Computed values

Compound	Space group	Case	Theory	Remark	Result	experimental value
L11 PtCu	R-3m	at 3 GPa	TM	-	near-Fermi-level density of states (DOS, window half-width ≈ 0.2 eV) 0.414 states/eV per atom; average electron speed at the Fermi level 7.588 10⁵ m/s	-
AgHgPTe4	Pc	-	SevenNet-l3i5+D3(BJ) (machine-learned potential)	-	lowest optical phonon frequency at Γ (imaginary shown as negative) 17.14 cm-1	-
tetragonal F2Mn2OS2Sr2	I4/mmm	-	PBEsol	-	modulus of rigidity (Hill average) 38.95 GPa; VRH-averaged elastic modulus E 98.94 GPa; maximum atom-resolved spin moment 3.764 μ_B; polycrystalline Poisson's ratio ν (Hill average) 0.270; speed of sound (longitudinal, polycrystalline) 5.179 km s⁻¹; polycrystalline transverse sound velocity 2.906 km s⁻¹	-
tetragonal AlBP2	P-4m2	-1% biaxial strain in the (001) plane	r2SCAN	without LO-TO splitting	highest Γ-point phonon frequency 682 cm-1	-
LuAlSi	Cmcm	-	HISS	-	near-Fermi-level density of states (DOS, window half-width ≈ 0.2 eV) 0.242 states/eV per atom	-
hexagonal CuIn	P63/mmc	at 10 GPa	PET-MAD-S 1.6 (machine-learned potential)	-	V/N 16.8 Å3/atom	-
tetragonal GeMgNa2Te4	I-42m	-	PBEsol	without LO-TO splitting	highest Γ-point phonon frequency 262 cm-1	-
tetragonal AsMgNaO4	I-4	-	PBEsol	doubtful	hole conductivity effective mass (directional harmonic mean) 7.685 m_e	-
orthorhombic GePt3Si2Ti3	Imm2	-	PBEsol	-	computed Eg (direct) 1.046 eV	-
CsAg2TlCl4	P2/m	-	r2SCAN	-	ρ 5.158 g/cc; nearest-neighbor distance averaged over all atoms 2.918 Å; lattice parameter a 7.434 Å; b 4.206 Å; unit-cell edge length c 7.566 Å; β angle of the conventional unit cell 109.0 °	-
cubic AlNbO4	F-43m	-	PBEsol+U	-	lowest optical phonon frequency at Γ (imaginary shown as negative) 51.01 cm-1; direction-averaged optical dielectric constant 2.319; long-wavelength refractive index n∞ averaged over polarisation directions 1.523; birefringence Δn (ne − no) 0.000	-
tetragonal ordered In0.5Ga0.5Sb0.5As0.5	P4/nmm	-	PET-MAD-S 1.6 (machine-learned potential)	-	V/N 23.4 Å3/atom	-
BN	F-43m	+1.2% uniaxial strain along [001]	PET-MAD-S 1.6 (machine-learned potential)	-	average κL at room temperature 828.9 W/(m·K); in-plane (⊥ c) lattice thermal conductivity at room temperature 820.6 W/(m·K); lattice thermal conductivity κL along c at room temperature 845.4 W/(m·K); average lattice thermal conductivity of the isotopically pure crystal at room temperature 1660 W/(m·K)	unstrained BN (cubic, F-43m): thermal conductivity = 6 W/(cm K) (300 K); unstrained BN (zinc blende, F-43m): thermal conductivity = 7.4 W/(cm K) (300 K, highest experimentally achieved)
rhombohedral BSTa	R-3m	-	r2SCAN+D3(BJ)	-	computed band gap 0.00 eV	-
SrPb3S4	R-3m	-	PBEsol	doubtful	static dielectric constant ε0 59.8	-
Y2CoPdC	P4/mmm	-	SCAN+rVV10	-	V/N 17.4 Å3/atom	-
CuSiPS	R3m	-	PET-OMAD-S (machine-learned potential)	-	formation energy per atom -0.38 eV per atom	-
Ti2BP	P63/mmc	-	revTPSS	-	V/N 13.2 Å3/atom	-
cubic HgLiNbPt	F-43m	-	LDA	-	formation energy per atom -0.44 eV per atom	-
LaPdSi	P-6m2	-1.2% uniaxial strain along [1-100]	r2SCAN	-	lowest optical phonon frequency at Γ (imaginary shown as negative) 92.58 cm-1	-
hexagonal AlC2Ti	P-6m2	-	LAK	-	V/N 11.9 Å3/atom	-
triclinic Ge4OS7	P1	-	r2SCAN	-	ρ 3.171 g/cc; nearest-neighbor distance averaged over all atoms 2.099 Å; lattice parameter a 5.838 Å; b 5.866 Å; unit-cell edge length c 8.134 Å; average distance between S and its 2 nearest neighbours 2.226 Å	-
Na2SnCl5F	Cm	-	SG4	-	direction-averaged optical dielectric constant 2.839; long-wavelength refractive index n∞ averaged over polarisation directions 1.685	-
Ga2AlN2P	P3m1	+2% biaxial strain in the (11-20) plane, other dimensions held	r2SCAN	doubtful	EPC constant λ 0.168; electron mean free path at room temperature 41.97 nm	-